r2SCAN meta-GGA predicts that monoclinic NiCr3Cu4O8 (No. 12) has a net moment of 0.12 μB/atom. DFT (PBE) predicts that rhombohedral VTiO3 (No. 148) (+1% biaxial strain in the (0001) plane) (remark: not the ground state) has a net moment of 0.27 μB/atom. DFT-LDA gives tetragonal VTiO4 (No. 119) (+0.75% biaxial strain in the (001) plane) a net moment of 0.14 μB/atom. r2SCAN meta-GGA predicts that CoNiIn2 (P4/mmm) (-2.4% biaxial strain in the (001) plane) has a net moment of 0.30 μB/atom. r2SCAN meta-GGA gives CrTiCN (P4/mmm) (remark: not the ground state) a net moment of 0.70 μB/atom. PBE+U gives tetragonal CrNiNaF6 (No. 102) a net moment of 0.56 μB/atom. PBE+U gives monoclinic CrPbF5 (No. 14) a net moment of 0.00 μB/atom. DFT (PBEsol) gives monoclinic PdPtNi2 (No. 12) (-1% biaxial strain in the (001) plane) a net moment of 0.50 μB/atom. r2SCAN meta-GGA gives orthorhombic GaFeSrO4 (No. 62) a net moment of 0.00 μB/atom. DFT (PBE) gives orthorhombic Pt2IrCr9Sc2 (No. 63) a net moment of 0.00 μB/atom. revTPSS gives tetragonal CoMnLi2As2 (No. 115) (remark: doubtful) a net moment of 0.32 μB/atom. r2SCAN meta-GGA predicts that monoclinic V2MnSrO7 (No. 4) has a net moment of 0.46 μB/atom.